Calculated properties

gaseous MnCpF⁻, septet, anion of: (cyclopentadienyl)fluoromanganese | r²SCAN-D4//ωB97X-D3(BJ) (remark: a ground state's spin is unsure; the ion may have a lower form) | electronic energy of the quintet relative to the septet 0.07 eV
NO adsorbed on Si-terminated CoSi2(111) | detailed balance with unit sticking on optB88-vdW//rev-vdW-DF2 (remark: the same calculation in rev-vdW-DF2 missed its lab check on binding energies) | log10 of the desorption rate constant in s⁻¹ (200 °C) -0.8 | log10 of the desorption rate constant in s⁻¹ (300 °C) 2.3 | log10 of the desorption rate constant in s⁻¹ (400 °C) 4.4
ScPdGa (space group Pnma), r2SCAN structure, axes b < a < c | LAK + Boltzmann transport with a constant mean free path (remark: the same calculation in r2SCAN missed its lab check; a component's sign depends on the scattering that is assumed; so anisotropic that a polycrystal's value can lie far from the mean) | ordinary weak-field Hall coefficient at 295 K (negative if electron-like) (field along a) 3.83 ×10⁻¹⁰ m³/C | ordinary weak-field Hall coefficient at 295 K (negative if electron-like) (field along b) -0.377 ×10⁻¹⁰ m³/C | ordinary weak-field Hall coefficient at 295 K (negative if electron-like) (field along c) -0.703 ×10⁻¹⁰ m³/C | ordinary weak-field Hall coefficient at 295 K (negative if electron-like) (averaged over directions) 0.918 ×10⁻¹⁰ m³/C
prereaction complex for CH3CH2OH(g) + Si(O)(OSiH3)3(g) → CH3CHOH(g) + Si(OH)(OSiH3)3(g), doublet; second reactant: a molecular model of a non-bridging oxygen, which is an Si-O radical; surface modeled: silica | r²SCAN-D4//ωB97X-D3(BJ) (remark: not checked against measurements) | enthalpy at 298 K relative to the separated reactants -46.2 kJ/mol
adsorbate-free Si(100) with buckled Si-Si dimers in a p(2×2) arrangement, F atom (bonded to Ta; F-Ta 1.88 Å; one of 3 alike) of intact adsorbed TaF5, coverage 0.85 per nm² | HSE06 ΔSCF on r²SCAN+rVV10 geometries (remark: its lab check passed, but had no case like this; partly dissociated, with a bond stretched by over 18%; less sure, as electrons probably drifted into a level that the hole pulls down) | core-level F 1s binding energy (from the vacuum level of the adsorbate-free surface, calibrated to one measured line) 690.52 eV
Al-doped tetragonal ZrO2 (P42/nmc, 6.25% cation substitution, 1.56% of O sites vacant for charge compensation) with dopants sequentially filling adjacent cation planes perpendicular to the b axis of the polar phase, stress-free, Zr30Al2O63 cell | DFT (LDA) (remark: the same calculation in r2SCAN+rVV10 missed its lab check) | mean static permittivity (at fixed strain) 32.2 | lowest principal static permittivity (at fixed strain) 30.1 | middle principal static permittivity (at fixed strain) 30.4 | highest principal static permittivity (at fixed strain) 35.9
the reaction Ru(Cp)* → Ru(cyclo[CCHCHCHCH])* + H* on Ru(0001) precovered with 3.9 CN per nm², 1.02 nm² cell | RPBE//rev-vdW-DF2 (remark: it binds differently on the clean surface) | energy of the transition state less that on the clean surface, both relative to the gas -0.01 eV
tungsten (space group Im-3m, cubic), off-center O on W's site | PBEsol + defect scattering theory (remark: spin-orbit coupling would change it) | residual resistivity in the dilute limit 11.8 μΩ cm per at.%
Ir(111) with a quarter monolayer of O adsorbed at fcc hollows in a (2×2) pattern, surface Ir atom (bonded to 9 Ir, and to Cl of the adsorbate; 1.2 Å below the adsorbate-free surface's top heavy atom) beside intact adsorbed Cl2, coverage 0.98 per nm² | r²SCAN ΔSCF on r²SCAN+rVV10 geometries (remark: at best metastable, as a reacted form is lower) | core-level Ir 4f7/2 binding energy (from the Fermi level, calibrated to one measured line) 60.55 eV | core-level Ir 4f7/2 binding-energy shift (relative to the substrate's own line) -0.26 eV | initial-state part of the Ir 4f7/2 shift (relative to the substrate's own line) -0.31 eV | final-state (screening) part of the Ir 4f7/2 shift (relative to the substrate's own line) 0.05 eV
the gas-phase dissociative ionization e⁻ + SiMe(OEt) → Si(OEt) + CH3⁺ + 2 e⁻ | r²SCAN-D4//ωB97X-D3(BJ) (remark: not checked against measurements) | thermochemical threshold energy at 0 K 13.06 eV
isolated neutral Ti–Bi atom pair, lowest electronic state found | scalar-relativistic r²SCAN | energy of the next electron configuration found above the lowest (0.3 Å apart) 0.34 eV | energy of the next electron configuration found above the lowest (0.6 Å apart) 0.90 eV | energy of the next electron configuration found above the lowest (0.8 Å apart) 0.82 eV | energy of the next electron configuration found above the lowest (0.9 Å apart) 0.50 eV | energy of the next electron configuration found above the lowest (1.1 Å apart) 0.90 eV | energy of the next electron configuration found above the lowest (1.2 Å apart) 0.37 eV
(101) face of low cristobalite (SiO2) bearing 4.9 Cl atoms per nm², etch step (*O)3SiCl + HF(g) → (*O)3SiF + HCl(g) (HF replacing Cl), 1.63 nm² cell | r²SCAN+rVV10 | highest occupied level of the slab (after the step, with any gaseous product gone, relative to vacuum) -8.61 eV | lowest unoccupied level of the slab (after the step, with any gaseous product gone, relative to vacuum) -1.83 eV | change in the cell's outward dipole (after the step, with any gaseous product gone, from the surface before the step) -0.05 e Å
4H-silicon carbide, Y_{Si}, 4H polytype, quasi-cubic (k) Si site, charge -1, no free-carrier scattering, 1e20 defects/cm³ | HSE06 (partly with r²SCAN force constants) + T-matrix and Boltzmann transport (remark: the same calculation in r2SCAN missed its lab check on dopants that give free carriers; from a small supercell, whose images affect the defect strongly) | mean phonon-defect scattering rate from the mass change alone (2 THz) 0.40 ns⁻¹ | mean phonon-defect scattering rate from the mass change alone (3 THz) 2.6 ns⁻¹ | mean phonon-defect scattering rate from the mass change alone (4 THz) 13 ns⁻¹ | mean phonon-defect scattering rate from the mass change alone (6 THz) 260 ns⁻¹ | mean phonon-defect scattering rate from the mass change alone (8 THz) 98 ns⁻¹ | mean phonon-defect scattering rate from the mass change alone (12 THz) 59 ns⁻¹
3R-molybdenum disulphide (space group R3m, rhombohedral), Zn_{Mo} | DD-RSH-CAM | distance from the Zn atom to its nearest neighbour, S (charge 0) 2.47 Å | displacement of the Zn atom from the lattice site (charge 0) 0.06 Å | distance from the Zn atom to its nearest neighbour, S (charge -1) 2.46 Å | displacement of the Zn atom from the lattice site (charge -1) 0.03 Å | distance from the Zn atom to its nearest neighbour, S (charge -2) 2.46 Å | displacement of the Zn atom from the lattice site (charge -2) 0.05 Å
underdense amorphous InGaZnO4 of density 4.75 g/cm³, O atom (bonded to 2 In and 1 Ga; 3.33 Å from the defect) at interstitial H (charge -1; as a hydroxyl; nearest metals Ga at 2.6 Å, In at 2.9 Å, In at 3.0 Å, Ga at 3.8 Å and Zn at 3.8 Å) | HSE06 on r²SCAN geometries (remark: such values missed their lab check; a learned potential made the glass; metals trap two of the electrons, and in HSE06 such forms are almost never as stable as charge +1) | quadrupole coupling C_Q of ¹⁷O 4.02 MHz
CH3CH(CH3)CH3* dissociation to CH3C(CH3)CH3* + H* over the Ru/Si-terminated CsCl-type RuSi(110) slab | r²SCAN+rVV10//rev-vdW-DF2 (remark: the same calculation in rev-vdW-DF2 missed its lab check) | activation barrier from the adsorbed reactant 1.33 eV | energy of the transition state relative to the gas-phase reactant 0.76 eV
fragmentation of adsorbed CH2C(C)CH2 into CH2CC and CH2 adspecies on Al-terminated RuAl(100) | r²SCAN+rVV10//rev-vdW-DF2 (remark: not checked against measurements) | reaction energy (each species adsorbed separately) 1.35 eV
N on S's site beside N on S's site in the same plane in free-standing monolayer 2H-WS2 | DFT-HSE06 (remark: such values missed their lab check) | transition level above valence band (-1/-2) 2.19 eV | transition level below conduction band (-1/-2) 0.17 eV | transition level relative to the vacuum level (-1/-2) -3.93 eV
amorphous Ga2O3, one H2 molecule, at one cell's lowest site, centred 2.66 Å from the nearest atom of the undisturbed glass, closest contact H to O 2.35 Å, at rest | r²SCAN+rVV10 (remark: a learned potential made the glass; for the intact gas, which may also react with the glass) | harmonic wavenumber of the guest with the glass held still (highest mode) 4260 cm-1 | harmonic wavenumber of the guest with the glass held still (2nd highest mode) 490 cm-1 | harmonic wavenumber of the guest with the glass held still (3rd highest mode) 400 cm-1 | harmonic wavenumber of the guest with the glass held still (4th highest mode) 350 cm-1 | harmonic wavenumber of the guest with the glass held still (5th highest mode) 310 cm-1 | harmonic wavenumber of the guest with the glass held still (6th highest mode) 230 cm-1
reaction cyclo[C(CC)CCHCHCH]* → cyclo[CCCHCHCH]* + C2* on Al/Ir-terminated IrAl(110) | RPBE//rev-vdW-DF2 (remark: not checked against measurements) | reaction energy (each species adsorbed separately) 0.25 eV
gas-phase reaction GeH3(NEtMe) → GeH4 + MeN=CHMe | CCSD(T)//PBE0-D3(BJ) (remark: not checked against measurements) | reaction enthalpy at 298 K 67.1 kJ/mol
Zn substituting for one Al atom at a depth of 1.1 Å in Al-terminated Al3Ti(110) | rev-vdW-DF2 | height of Zn above the clean surface's top atoms -1.02 Å | displacement of Zn from the lattice site 0.08 Å | distance from Zn to the nearest Al 2.71 Å | distance from Zn to the nearest Ti 2.75 Å | Bader charge of Zn -0.65 e | largest displacement of a host atom 0.03 Å
amorphous In-Ga oxide (In:Ga = 1:5), O atom (bonded to 1 In and 3 Ga; 2.52 Å from the defect) at an O vacancy (charge +2; the missing O was bonded to 2 In and 2 Ga; nearest metals Ga at 2.0 Å, In at 2.4 Å, In at 3.0 Å, Ga at 3.1 Å and In at 3.3 Å) | LAK on r²SCAN geometries (remark: such values missed their lab check; a learned potential made the glass; includes a lasting rearrangement of the glass) | quadrupole coupling C_Q of ¹⁷O 4.27 MHz
the aqueous cleavage of the Si-N bond of Si(NH2)F2-N(SiH3)2 (a cluster model of silicon nitride) by HF2⁻, 3 further explicit waters, etchant at 1 mol/L, associative path | PBE0-D3(BJ)/SMD//B3LYP-D4 (remark: this method missed its lab check) | Gibbs energy of the product complex relative to the separated reactants (25 °C) -86.8 kJ/mol
unsupported 8-cation-layer (101) slab cleaved from ferroelectric o-HfO2 (Pca21), polar axis c, in-plane lattice relaxed, with areas as cut, bare, faces named by its polarization as cut | one-shot HSE06 on r²SCAN+rVV10 orbitals and geometries (remark: not checked against measurements) | energy of the crystal that it was cut from relative to the bulk monoclinic (P21/c) phase 71.9 meV per cation
first-order saddle point on the gas-phase potential energy surface for MoOF4 + SiH(OSiH3)3 → MoH(O)F3 + SiF(OSiH3)3, singlet path; second reactant: a molecular model of a hydride; surface modeled: silica | ωB97X-V | Si-F distance (forming bond) 2.01 Å | Si-F Mayer bond order (forming bond) 0.40
bare Cu(111), reaction EtSH → SEt* + H* (by S-H scission; EtSH = ethanethiol), 0.88 nm² cell, gas at 10 Pa | transition-state theory on r²SCAN+rVV10 (remark: this method missed its lab check on sticking probabilities; assumes that the H is carried off) | log10 of the net rate per site in s⁻¹, ignoring competing reactions (150 °C) 4.5 | log10 of the net rate per site in s⁻¹, ignoring competing reactions (250 °C) 4.5 | log10 of the net rate per site in s⁻¹, ignoring competing reactions (350 °C) 4.4 | log10 of the net rate per site in s⁻¹, ignoring competing reactions (450 °C) 4.3
Si0.5Ge0.5(100), with OH on each dimer's Si and H on its Ge, on alternate sides of the row, Cl atom (in Cl2HMoO2; bonded to Mo; accepting an H bond from O; one of 2 alike) of reacted MoO2Cl2 (split into Cl2MoO (on Ge and H) and O (on Ge and Si)), coverage 0.82 per nm² | r²SCAN ΔSCF on r²SCAN+rVV10 geometries (remark: not checked against measurements; one random arrangement of the alloy; other products may be lower) | core-level Cl 2p3/2 binding-energy shift (relative to Cl bonded to Mo in gaseous MoO2Cl2) -4.05 eV | initial-state part of the Cl 2p3/2 shift (relative to Cl bonded to Mo in gaseous MoO2Cl2) -2.26 eV | final-state (screening) part of the Cl 2p3/2 shift (relative to Cl bonded to Mo in gaseous MoO2Cl2) -1.79 eV
monoclinic β-Ga2O3 (C2/m) with 2.5% of the Ga atoms replaced by Si (9.5×10²⁰ cm⁻³), periodic array of neutral dopants, site beside 4 O, at the undoped r2SCAN lattice, no spin-orbit coupling | TASK on r²SCAN geometries (remark: not checked against measurements) | Fermi level above the conduction band edge (undoped host with as many electrons in rigid bands) 0.971 eV | density of states at the Fermi level (undoped host with as many electrons in rigid bands) 1.8e+21 per eV per cm³
gas-phase dissociative electron attachment e⁻ + GaHMe2 → GaHMe⁻ + CH3 | B2GP-PLYP-D3(BJ)//ωB97X-D3(BJ) (remark: not checked against measurements) | thermochemical threshold energy at 0 K 2.23 eV
asymmetric 24.7° tilt grain boundary about [110], (-6 6 5)/(-7 7 1) in bcc Mo | DFT-r2SCAN | radius of the largest interstitial hole, to the nearest nucleus 2.15 Å
outward diffusion of C at the Ni/Si-terminated NiSi(111) surface, axes b < a < c, 1.3 C atoms/nm², from its most stable site up to 2.15 Å deep to that on the surface | rev-vdW-DF2 (remark: not checked against measurements; a host atom moved far off its site; the saddle leads to a state with a displaced host atom) | overall barrier (without zero-point energy) 0.72 eV | zero-point correction to the barrier -0.02 eV | rate prefactor (300 °C) 5.8e+12 s⁻¹